{"formula": "gas-phase DEA channel MoO2Cl2(thf) + e⁻ → Cl⁻ + MoO2Cl(thf)", "case": "thf: tetrahydrofuran", "xc": "r2SCAN-D4//ωB97X-D3(BJ)", "remark": "not checked against measurements", "Eth (thermochemical, 0 K) [eV]": 0.05}
{"formula": "protonolysis reaction SiBrI3(g) + HI(g) → SiI4(g) + HBr(g)", "xc": "PW6B95-D3(BJ)//ωB97X-D3(BJ)", "reaction enthalpy ΔHr (298 K) [kJ mol⁻¹]": 6.9}
{"formula": "w-Al0.67Sc0.33N with 4.17% P on the anion sublattice", "case": "σ = 0, Al32Sc16P2N46 SQS (one configuration), homogeneous P reversal, wurtzite → h-BN-like → inverted wurtzite", "xc": "HSE06 on r2SCAN+rVV10 geometries", "calculated electronic band gap (at the transition state) [eV]": 2.66}
{"formula": "aqueous SiF3-N(CH3)SiH3 + HF reaction (Si–N cleavage, SiCN cluster model)", "case": "3 added explicit waters, c(etchant) = 1 mol/L, along the associative path", "xc": "ωB97M-V/C-PCM//B3LYP-D4", "remark": "this method missed its lab check", "ΔGRC relative to isolated reactants (T = 25 °C) [kJ mol⁻¹]": 35.3, "Gibbs free energy of the first transition state (Si-F bond formation and H transfer) relative to the separated reactants at 25 °C [kJ mol⁻¹]": 43.9, "Gibbs free energy of the first intermediate (adduct) relative to the separated reactants at 25 °C [kJ mol⁻¹]": 23.5, "ΔG of the second intermediate vs. separated reactants (adduct, 25 °C) [kJ mol⁻¹]": -24.0, "Gibbs free energy of TS3 (Si-O bond formation) relative to the separated reactants at 25 °C [kJ mol⁻¹]": -13.1, "relative Gibbs energy of intermediate 3 (adduct, 25 °C, separated reactants = 0) [kJ mol⁻¹]": -48.2}
{"formula": "amorphous multicomponent oxide with In, Ga and Zn cations in a mole ratio of 1:2:1", "case": "Ga atom (with a share of the trapped electrons; neighbours O at 1.83, 1.83 and 1.96 Å; nearest metal In at 2.63 Å; 1.67 Å from the defect) at an O vacancy with one H 3.9 Å away (charge -1; as H on metal; the missing O was bonded to 1 In and 2 Ga; the metals nearest to the vacant site are In at 1.4 Å, Ga at 1.7 Å, Zn at 2.2 Å, Ga at 2.8 Å and Zn at 3.6 Å)", "xc": "LAK ΔSCF on r2SCAN geometries", "remark": "not checked against measurements; a learned potential made the glass; metals trap two of the electrons, and in HSE06 such forms are almost never as stable as charge +1; without the cell's charged background, about 0.2 eV higher per unit of positive charge", "Ga 2p core-level shift (CLS) from the mean Ga binding energy in the pristine film [eV]": -0.59}
{"formula": "AlN(10-10) (clean surface)", "case": "reaction B(C2H5)3(g) → B(C2H5)2* + C2H5* (dissociative adsorption; B(C2H5)2 goes to the N atom and C2H5 to the Al atom) at two top atoms that face each other across a trough (bare Al and bare N), simulation box cross-sectional area: 1.23 nm2", "xc": "r2SCAN+rVV10", "remark": "its k-points omit Γ, so the gap may be too wide", "calculated thin-slab band gap including surface states before the reaction [eV]": 3.42, "calculated HOMO–LUMO gap of the thin slab at the TS (including surface states) [eV]": 3.01, "calculated HOMO–LUMO gap of the thin slab with adsorbed reaction products (including surface states) [eV]": 2.87}
{"formula": "zinc-blende GaAs", "sg": "F-43m", "case": "Rh on Ga's site, charge +2, atom: As with 1 Rh at 2.37 Å and 3 Ga at 2.52 Å, 2.4 Å from the defect", "xc": "DFT-r2SCAN", "ground-state q_Bader(As) [e]": -0.38, "As Bader charge variation ΔQ with respect to the perfect lattice [e]": 0.29}
{"formula": "oxygen vacancy in amorphous indium–gallium–zinc oxide (In:Ga:Zn atomic ratio 2:3:1)", "case": "site average", "xc": "HISS + transition-state theory with r2SCAN prefactors", "remark": "a learned potential made the glass; not checked against measurements", "log₁₀ Γv (Γv in s⁻¹), minimum-barrier vacancy hop, charge +2, T = 100 °C": 3.5}
{"formula": "reaction ScCp2* → Sc(cyclo[CCHCHCHCH])(Cp)* + H* on Sc/Si-terminated ScSi(010) (axes c < a < b)", "xc": "harmonic transition-state theory on optB88-vdW//rev-vdW-DF2", "remark": "the same calculation in rev-vdW-DF2 missed its lab check on barriers", "log10(k1/s⁻¹), forward step, T = 200 °C": 6.8, "log10(k1/s⁻¹), forward step, T = 300 °C": 7.9, "log10(k1/s⁻¹), forward step, T = 400 °C": 8.7, "log10 of the site-normalized backward rate constant in s⁻¹ at unit coverages, 300 °C": 4.1}
{"formula": "cassiterite (SnO2)", "case": "In–In defect pair (In_Sn–In_Sn), charge -1, spin 1/2, about Cs symmetry, nucleus: Sn with 6 O at 2.03 to 2.07 Å, 4.68 Å from the atom with the most spin", "xc": "r2SCAN on HSE06 geometries", "remark": "the isotropic part lacks core polarization", "isotropic component of the tin-119 hyperfine tensor [MHz]": 27.4, "¹¹⁹Sn dipolar hyperfine coupling T (A∥ = a_iso + 2T) [MHz]": 0.50}
{"formula": "WOF4 + SiH2Cl2 → WO(SiHCl2)F3 + HF (silylation, gas phase)", "xc": "PW6B95-D3(BJ)//ωB97X-D3(BJ) (ωB97X-V for some structures)", "remark": "not checked against measurements", "enthalpy of activation at 298 K (singlet pathway, from separated reactants) [kJ mol⁻¹]": 199.0}
{"formula": "hydroxylated α-Al2O3(0001), with 15.3 bridging OH per nm²", "case": "gain peak (mostly the O-H stretch of hydrogen-bonded OH bonded to two Al) in the infrared difference spectrum (after less before, reacting groups only, field normal to the surface, 20 cm-1 line width) of the step O-H* + O-HfCl3* → (O)2HfCl2* + HCl (earlier: HfCl4 binds at O-H and loses Cl as HCl), 1.4 nm² cell", "xc": "r2SCAN+rVV10", "remark": "not checked against measurements; the product may have lower forms", "gain in integrated IR intensity per cell, taken as that of one line of matching height [km/mol]": 88}
{"formula": "a-SiO2 surface, OH coverage 4.1 nm⁻²", "case": "reaction O-H* + O-Mn(EtCp)* → (O)2Mn* + EtCpH (later ligand exchange; following O-H* + Mn(EtCp)2 → O-Mn(EtCp)* + EtCpH; the grafted Mn is bonded to one O and one OH of the surface), slab model with a 1.45 nm² lateral cell", "xc": "r2SCAN+rVV10", "remark": "one patch of a glass that a learned potential made; the reference surface isn't in its lowest form", "ZPE correction to the activation barrier, measured from the start of the path [eV]": -0.12}
{"formula": "amorphous multicomponent oxide with In, Ga and Zn cations in a mole ratio of 3:1:1", "case": "In atom (bonded to 6 O at 2.15 to 2.28 Å), quenched structure 6, no defects", "xc": "HSE06 on r2SCAN geometries", "remark": "such values missed their lab check, which had only other elements; a learned potential made the glass", "QCC C_Q for In-115 [MHz]": -111}
{"formula": "amorphous oxide of Ga and Zn in the atomic ratio 1:2", "case": "Zn atom (bonded to 4 O; 1.68 Å from the defect) at an O vacancy (charge 0; the missing O was bonded to 4 Zn; nearest metals Zn at 1.7 Å, Zn at 1.8 Å, Zn at 2.0 Å, Zn at 3.1 Å and Zn at 3.3 Å)", "xc": "HSE06 on r2SCAN geometries", "remark": "such values missed their lab check; a learned potential made the glass", "⁶⁷Zn NQCC (C_Q) [MHz]": -18.6}
{"formula": "InGaZnO4", "sg": "P2/m, No. 10", "case": "N–Mg defect pair (N_O–Mg_Zn), with an ordered cation distribution, O site with local environment 2 Ga + 2 Zn, mean neighbour distance 2.03 Å, net spin moment 1 μB when the charge is +2 and 0 μB when it is +1, in a metastable geometry when it is +2", "xc": "DFT-r2SCAN", "remark": "one charge is never the lowest (negative U); the pair isn't bound at some charges; this method missed its lab check", "E(+/2+) - E_VBM [eV]": 0.03, "E_CBM - E(+/2+) [eV]": 1.76}